* tetragonal FeCuEuRaO5 (P4mm, #99): HSE06 hybrid DFT maximum magnitude of the atomic-sphere moment μ(Eu) 5.94 Bohr magnetons, maximum magnitude of the atomic-sphere moment μ(Fe) 3.76 Bohr magnetons, maximum magnitude of the atomic-sphere moment μ(Cu) 0.67 Bohr magnetons, maximum magnitude of the atomic-sphere moment μ(O) 0.23 Bohr magnetons